DFT results

Task: estimate the r2SCAN meta-GGA result for Ge3Si2C in P3m1 (+1% biaxial strain in the (10-10) plane).
Answer: DOS within ~0.4 eV of E_F 0.112 states/eV per atom, elastic strain energy 2.426 meV/atom and average of the two in-plane principal stresses (tension taken as positive) 2.161 GPa

Task: estimate the HSE06 hybrid DFT result for Al2Fe9Si in P-3m1.
Answer: DOS within ~0.4 eV of E_F 0.446 states/eV per atom, spin polarization near E_F -43.06 % and maximum local spin moment 2.998 μ_B

Task: estimate the AM05 result for Cu2PtMn in I4/mmm (spin spiral with a rotation angle of 120°).
Answer: DOS within ~0.4 eV of E_F 0.491 states/eV per atom, maximum local spin moment 3.561 μ_B and energy relative to the ferromagnetically initialized state 94.79 meV per Mn atom

Q: What does DFT-LDA give for Si2CGe in Cm ((001) biaxial strain, ε = +0.75%)?
A: The DOS within ~0.4 eV of E_F is 0.102 states/eV per atom.

Task: estimate the DFT-LDA result for Bi2Sc6SbTe3 in C2/m ((001) biaxial strain, ε = -4.5%).
Answer: DOS within ~0.4 eV of E_F 0.536 states/eV per atom

Q: What does MS-PBEl give for Ti5Ru6W in Cmmm?
A: The DOS within ~0.4 eV of E_F is 0.695 states/eV per atom.

Q: What does DFT-LDA give for Cu3Si2GeP6 in C2?
A: The DOS within ~0.4 eV of E_F is 0.323 states/eV per atom.

Task: estimate the DFT (PBEsol) result for MoSn3S5Se3 in Cm.
Answer: DOS within ~0.4 eV of E_F 0.474 states/eV per atom

Task: estimate the rMS-RPBEl result for In3PtLaMg in Pmma (ε_biax = -4.5% in the (001) plane, all other strains zero).
Answer: DOS within ~0.4 eV of E_F 0.332 states/eV per atom

Task: estimate the r²SCAN+rVV10 result for NiCo2Fe3Mn6 in Cm.
Answer: DOS within ~0.4 eV of E_F 1.268 states/eV per atom

Task: estimate the LAK result for MoTaN2 in Pmm2 (17% unlike-species pairs, Pmm2 ordering).
Answer: DOS within ~0.4 eV of E_F 0.347 states/eV per atom

Task: estimate the DFT-LDA result for Sc6TeS4 in C2/m.
Answer: DOS within ~0.4 eV of E_F 0.616 states/eV per atom

Q: What does rMS-RPBEl give for PdPtBi2O8 in P2/m?
A: The DOS within ~0.4 eV of E_F is 0.334 states/eV per atom.

Task: estimate the DFT-LDA result for tetragonal triuranium silicide.
Answer: DOS within ~0.4 eV of E_F 2.287 states/eV per atom

Task: estimate the rev-vdW-DF2 result for Si9C7 in P3m1 (pressurized to 2 GPa).
Answer: DOS within ~0.4 eV of E_F 0.203 states/eV per atom

Q: What does DFT-LDA give for Pt3NiSe8 in R-3m?
A: The DOS within ~0.4 eV of E_F is 0.268 states/eV per atom.

Task: estimate the r²SCAN+SOC result for Ga3Al3Rh4Ir2 in Pmmm (+2.4% [100] uniaxial strain) (remark: doubtful: the average over energy may be far from the value at the Fermi level itself, and can even change the other way).
Answer: DOS within ~0.4 eV of E_F 0.313 states/eV per atom

Q: What does TM give for GaSc3N2 in P6_3/mmc?
A: The DOS within ~0.4 eV of E_F is 0.306 states/eV per atom.

Q: What does r2SCAN meta-GGA give for Al3Se3S in R-3m?
A: The DOS within ~0.4 eV of E_F is 0.251 states/eV per atom, the G_H is 23.42 GPa, the modulus of elasticity (Hill average) is 63.55 GPa, the elastic constant C11 is 108.4 GPa, the elastic constant C12 is 55.29 GPa and the elastic constant C13 is 52.99 GPa.

Q: What does rVV10 give for C2CuN2Se2 in C2/m?
A: The DOS within ~0.4 eV of E_F is 0.287 states/eV per atom, the spin polarization near E_F is -1.34 % and the maximum local spin moment is 0.143 μ_B.

Task: estimate the r²SCAN+D3(BJ) result for C4H9Sb7 in P2_1/m (remark: doubtful: the cells may differ in a second way, such as a distortion that only some of them made, so their differences needn't come from the stated change).
Answer: DOS within ~0.4 eV of E_F 0.136 states/eV per atom

Q: What does r2SCAN meta-GGA give for Ti2TaHfO8 in C2/m (ε_biax = +4.5% in the (001) plane, all other strains zero)?
A: The DOS within ~0.4 eV of E_F is 0.214 states/eV per atom, the spin polarization near E_F is 94.13 %, the maximum local spin moment is 0.461 μ_B, the elastic strain energy is 71.01 meV/atom and the average of the two in-plane principal stresses (tension taken as positive) is 20.66 GPa.

Task: estimate the HISS result for Au9PdAg2 in C2/m.
Answer: DOS within ~0.4 eV of E_F 0.238 states/eV per atom

Q: What does LAK give for Ta4BaC6 in P4/mmm?
A: The DOS within ~0.4 eV of E_F is 0.460 states/eV per atom.